First-principles data

At the EAM (force field) level, Cu<sub>3</sub>Ti [Pm-3m] shows a shear modulus (Hill average) of 19.65 GPa, a Young's modulus (Hill average) of 54.14 GPa, an elastic constant C11 of 78.04 GPa, an elastic constant C12 of 71.58 GPa, an elastic constant C44 of 51.06 GPa and a Poisson's ratio (Hill average) of 0.378.
According to PBEsol, O<sub>4</sub>SbSc [C2/m] has a shear modulus (Hill average) of 51.16 GPa, a Young's modulus (Hill average) of 137.6 GPa, a Poisson's ratio (Hill average) of 0.345, a longitudinal speed of sound in a polycrystal of 6.821 km/s and a transverse speed of sound in a polycrystal of 3.318 km/s.
According to PET-OMat-S (machine-learned potential), CdCu<sub>2</sub>S<sub>2</sub>SnTe<sub>2</sub> [Fmm2] has a shear modulus (Hill average) of 19.64 GPa, a Young's modulus (Hill average) of 52.25 GPa, a Poisson's ratio (Hill average) of 0.330, a longitudinal speed of sound in a polycrystal of 3.794 km/s, a transverse speed of sound in a polycrystal of 1.910 km/s and an elastic Debye temperature of 214.9 K.
At the SevenNet-0 (machine-learned potential) level, In3Ga2P4As [Imm2] shows a shear modulus (Hill average) of 26.69 GPa, a Young's modulus (Hill average) of 69.71 GPa, a Poisson's ratio (Hill average) of 0.306, a Vickers hardness (empirical estimate) of 4.030 GPa, a longitudinal speed of sound in a polycrystal of 4.549 km/s and a transverse speed of sound in a polycrystal of 2.405 km/s.
According to PBEsol, ScInS2 [P63/mmc] has a shear modulus (Hill average) of 33.22 GPa, a Young's modulus (Hill average) of 82.77 GPa, an elastic constant C11 of 95.90 GPa, an elastic constant C12 of 29.10 GPa and an elastic constant C13 of 30.50 GPa.
At the PBEsol level, Mg<sub>2</sub>STe<sub>2</sub>Zn [Imm2] shows a shear modulus (Hill average) of 15.25 GPa, a Young's modulus (Hill average) of 41.24 GPa, a Poisson's ratio (Hill average) of 0.352, a longitudinal speed of sound in a polycrystal of 4.088 km/s and a transverse speed of sound in a polycrystal of 1.954 km/s.
At the PBEsol level, CaCdV2O7 [C2] shows a shear modulus (Hill average) of 28.18 GPa, a Young's modulus (Hill average) of 76.08 GPa, a highest zone-centre vibration of the computed cell of 916.7 cm⁻¹, an energy of mixing from Cd2V2O7 and Ca2V2O7 in the C2/m structure of 2.168 meV/atom, a Poisson's ratio (Hill average) of 0.350 and a longitudinal speed of sound in a polycrystal of 5.622 km/s.
According to PET-OMAD-S (machine-learned potential), CHf<sub>3</sub>Zr [Pm-3m] has a shear modulus (Hill average) of 67.12 GPa, a Young's modulus (Hill average) of 172.4 GPa, an elastic constant C11 of 227.0 GPa, an elastic constant C12 of 85.96 GPa, an elastic constant C44 of 64.94 GPa and a Poisson's ratio (Hill average) of 0.284.
According to PET-OMat-S+D3(BJ) (machine-learned potential), Al6AsN5 [P31m] has a shear modulus (Hill average) of 92.84 GPa, a Young's modulus (Hill average) of 234.2 GPa, a highest zone-centre vibration of the computed cell of 718.2 cm⁻¹, an energy of mixing from AlN and AlAs in the P63mc structure of 162.4 meV/atom, a Poisson's ratio (Hill average) of 0.262 and a longitudinal speed of sound in a polycrystal of 8.969 km/s.
According to PBEsol, AlLuO<sub>7</sub>Si<sub>2</sub> [C2] has a shear modulus (Hill average) of 70.73 GPa, a Young's modulus (Hill average) of 185.2 GPa, a highest zone-centre vibration of the computed cell of 998.8 cm⁻¹, an energy of mixing from Lu2Si2O7 and Al2Si2O7 in the C2/m structure of 0.784 meV/atom, a Poisson's ratio (Hill average) of 0.309 and a longitudinal speed of sound in a polycrystal of 7.039 km/s.
According to PET-OMAD-S (machine-learned potential), Sn5SSe2Te2 [R3m] has a shear modulus (Hill average) of 21.76 GPa, a Young's modulus (Hill average) of 56.75 GPa, an elastic constant C11 of 76.21 GPa, an elastic constant C12 of 25.79 GPa, an elastic constant C13 of 41.99 GPa and an elastic constant C33 of 62.33 GPa.
At the PBEsol level, F<sub>6</sub>KTlZn<sub>2</sub> [Fm-3m] shows a shear modulus (Hill average) of 34.26 GPa, a Young's modulus (Hill average) of 90.39 GPa, a highest zone-centre vibration of the computed cell of 497.3 cm⁻¹, an energy of mixing from KZnF3 and TlZnF3 in the Pm-3m structure of -0.105 meV/atom, a Poisson's ratio (Hill average) of 0.319 and a longitudinal speed of sound in a polycrystal of 4.653 km/s.
At the PET-OMAD-S (machine-learned potential) level, AlCoFeTi [F-43m] shows a shear modulus (Hill average) of 123.1 GPa, a Young's modulus (Hill average) of 303.9 GPa, an elastic constant C11 of 364.7 GPa, an elastic constant C12 of 104.2 GPa, an elastic constant C44 of 118.5 GPa and a Poisson's ratio (Hill average) of 0.235.
According to PET-OMAD-S (machine-learned potential), AgBaTe<sub>3</sub>Y [Cmcm] has a shear modulus (Hill average) of 17.34 GPa, a Young's modulus (Hill average) of 44.87 GPa, a Poisson's ratio (Hill average) of 0.293, a longitudinal speed of sound in a polycrystal of 3.050 km/s, a transverse speed of sound in a polycrystal of 1.649 km/s and an elastic Debye temperature of 174.2 K.
According to N12, Cl<sub>5</sub>Cs<sub>2</sub>ISi [I4mm] has a shear modulus (Hill average) of 4.80 GPa, a Young's modulus (Hill average) of 11.89 GPa, an elastic constant C11 of 16.93 GPa, an elastic constant C12 of 4.39 GPa and an elastic constant C13 of 4.07 GPa.
At the rVV10 level, GaGeSbSe [P3m1] shows a shear modulus (Hill average) of 18.34 GPa, a Young's modulus (Hill average) of 46.27 GPa, an elastic constant C11 of 80.13 GPa, an elastic constant C12 of 20.76 GPa, an elastic constant C13 of 21.61 GPa and an elastic constant C33 of 31.73 GPa.